First-principles data

Sn2Zr(010) slab in Fddd, no. 70, 4.8 Å thick film / GGA-PBE / surface energy σ: 1.1 J m-2
face-centered cubic copper(001) slab, 5.4 Å thick film / GGA-PBE / surface energy σ: 1.4 J m-2; vs experimental value: Cu (Fm-3m): mean surface energy = 1.72 J/m² (polycrystal)
CoNiSi4 in R-3m, (11-20) surface, 7.5 Å film / GGA-PBE (remark: doubtful: it includes the strain energy of another functional's geometry) / surface energy σ: 1.4 J m-2
Fe3Mn(11-20) slab in P-6m2, no. 187, 7.3 Å thick film / PW91 (remark: doubtful: it includes the strain energy of another functional's geometry) / surface energy σ: 3.9 J m-2
zinc-blende ZnS in F-43m, (110) surface, 7.7 Å film / revPBE+D3 (remark: doubtful: it includes the strain energy of another functional's geometry) / surface energy σ: 0.7 J m-2
Sr2CoH6 in Fm-3m, (111) surface, 17.2 Å film / GGA-PBE / surface energy σ: 0.5 J m-2
BVS4(100) slab in I-4, no. 82, 5.1 Å thick film / GGA-PBEsol / surface energy σ: 0.0 J m-2
ZrPbS3(010) slab in Pnma, no. 62, 3.7 Å thick film / LDA / surface energy σ: 0.5 J m-2